Computed values

## H-covered Si(001)-2×1, with its top layer of Ge, reaction H* + H* → H2(g) (recombinative desorption; both atoms leave one Ge atom) with both atoms from the first of two neighbouring top atoms that aren't dimerised (GeH-H and GeH-H), 2.36 nm² cell
rev-vdW-DF2//r²SCAN+rVV10 results
remark: r2SCAN+rVV10 missed its lab check on barriers
barrier height: 1.53 eV
reverse reaction barrier relative to the adsorbed product state: 0.63 eV

## amorphous Si3N4 film surface with NH2 and NH site densities of 4.3 and 4.3 nm⁻², respectively, reaction C2H5S2* + H* → ethanedithiol at a full inhibitor layer of 1,2-ethanedithiol (bound by ethanedithiol + NH2* → C2H5S2* + NH3; 3.4 per nm²), surface cell area 1.16 nm²
optB88-vdW//r²SCAN+rVV10 results
remark: r2SCAN+rVV10 missed its lab check on layers' densities and losses; a lower path may exist; its edge-sharing tetrahedra may be unusually reactive; one patch of a glass that a learned potential made; the products lie above the transition state; the reference surface relaxed to a lower form; the slab has a lower form
activation energy Ea: 2.27 eV

## amorphous SiO2 with 4.1 OH/nm², reaction O-H* + SiHCl3 → O-SiHCl2* + HCl, surface cell area 1.45 nm²
optB88-vdW//r²SCAN+rVV10 results
remark: r2SCAN+rVV10 missed its lab check on barriers; one patch of a glass that a learned potential made; the adsorbed and transition states count from slightly different forms of the surface; the reference surface relaxed to a lower form; the slab has a lower form
activation energy Ea referenced to the adsorbed state: 0.92 eV

## otherwise hydrogen-covered (110) surface of silicon, reaction SiCl3* + H* → SiCl2* + HCl(g) (elimination from an adsorbed fragment; the group's Cl leaves with the other site's H, and its Si atom bonds to that site) at two bonded surface atoms (Si-SiCl3 and Si-H), cell area 1.25 nm²
rev-vdW-DF2//r²SCAN+rVV10 results
remark: not checked against measurements
activation energy Ea: 2.82 eV
reverse barrier height measured from the adsorbed product state: 0.63 eV